First-principles data

[r2SCAN] Zr2BO8As in I-4m2, tetragonal: G = 94 GPa, Young's modulus E = 245 GPa
[PBEsol] Ta2Ca2O6F in Fd-3m, cubic: G = 37 GPa, Young's modulus E = 104 GPa
[r2SCAN] NiSrH3 in Cmcm, orthorhombic: G = 29 GPa, Young's modulus E = 74 GPa
[r2SCAN+rVV10] Cu4S5 in I-42m, tetragonal: G = 20 GPa, Young's modulus E = 56 GPa
[r2SCAN] Re2TaTi in P3m1, trigonal: G = 65 GPa, Young's modulus E = 181 GPa
[r2SCAN] HgMg2 in R-3m, rhombohedral: G = 20 GPa, Young's modulus E = 51 GPa
[r2SCAN] Au2MgO4 in C222_1, orthorhombic: G = 48 GPa, Young's modulus E = 127 GPa
[r2SCAN] LiInTi2O6 in Pmc21: G = 84 GPa, Young's modulus E = 217 GPa